Br4 Cl2 Ir1 K2 (space group C2/m, No. 12), (001) face, film 11.7 angstroms in thickness
functional: TASK
magnetization M: 0.1 μB/atom

Co1 Cu3 Pt1 (space group Cm, No. 8)
functional: AM05
magnetization M: 0.3 μB/atom

Ba2YOsO6 (space group Fm-3m), (110) surface, 8.8 Å film
functional: r²SCAN
remark: not the ground state
magnetization M: 0.2 μB/atom

As2 La1 U1 (space group P4/mmm, No. 123), (110) face, film 8.8 angstroms in thickness
functional: PBEsol+D3(BJ)
magnetization M: 0.6 μB/atom

sanguite (KCuCl3), (010) face, film 13.7 angstroms in thickness
functional: vdW-DF2
remark: not the ground state
magnetization M: 0.2 μB/atom

Cl3 K1 Mn1 (space group P21/m, No. 11)
functional: EV93
remark: not the ground state
magnetization M: 1.0 μB/atom

Al3 Ni1 Ti2, (10-10)-oriented film, around 9 Å in thickness, indices relative to the ordered structure's axes, outermost Al exchanged for Pt
functional: r²SCAN
remark: doubtful
magnetization M: 0.3 μB/atom

RbCo3O6, (010) film, about 13 Å thick (on the ordered crystal's own axes), with Rh for the outermost Co
functional: r²SCAN
magnetization M: 0.2 μB/atom

Cr2ZrS4, (001) film, about 11 Å thick (on the ordered crystal's own axes)
functional: PBEsol+SOC
magnetization M: 0.9 μB/atom

GeTiSe3 (space group R-3), sheet, 2 layers
functional: r²SCAN
magnetization M: 0.0 μB/atom

C8 Co1 Cu1 N12 (space group Cmmm, No. 65)
functional: r2SCAN+rVV10
remark: not the ground state; doubtful
magnetization M: 0.1 μB/atom

Cl1 Eu1 O3 Ti1, (100)-oriented film, ~9 Å thick, outermost O replaced by Se
functional: HSE
magnetization M: 1.0 μB/atom

Cu1 K2 S4 V1 (space group Fddd, No. 70), (100) face, film 6.7 angstroms in thickness
functional: r²SCAN
magnetization M: 0.1 μB/atom

Mo1 O4 Zr1 (space group Cmmm, No. 65), (100) face, film 10.0 angstroms in thickness
functional: r²SCAN
magnetization M: 0.3 μB/atom

TaNb2CrN2 (space group P4/nmm), (100) surface, 7.6 Å film
functional: HSE
remark: doubtful
magnetization M: 0.2 μB/atom

Fe2 Ir5 Ni2 (space group C2/m, No. 12)
functional: HSE
remark: not the ground state
magnetization M: 1.2 μB/atom

Ti4CrAlN2 (space group P-6m2), (11-20) surface, 7.3 Å film
functional: HSE
remark: doubtful
magnetization M: 0.2 μB/atom

Co1 Cu3 Sc4 (space group P4/mmm, No. 123)
functional: HISS
magnetization M: 0.1 μB/atom

In2 La1 Ni4 Pr1 (space group C2/m, No. 12)
functional: GGA-PBEsol
magnetization M: 0.2 μB/atom

InMnI3 (space group C2/m)
functional: optB88-vdW
remark: not the ground state
magnetization M: 1.0 μB/atom

Fe4 Zn3, (001)-oriented film, parent-cubic {100} orientation, thickness of about 10 Å, with replacement of the outermost zinc by indium
functional: r²SCAN
magnetization M: 1.5 μB/atom

Cu4 Ni1 Pt5 (space group P4/mmm, No. 123)
functional: HSE12
magnetization M: 0.2 μB/atom

Ba2CoN2 (space group C2/m), (010) surface, 5.6 Å film
functional: r²SCAN
magnetization M: 0.4 μB/atom

Au4 Fe1 Mn1 Zn2 (space group P4/mmm, No. 123)
functional: DFT-LDA
magnetization M: 0.8 μB/atom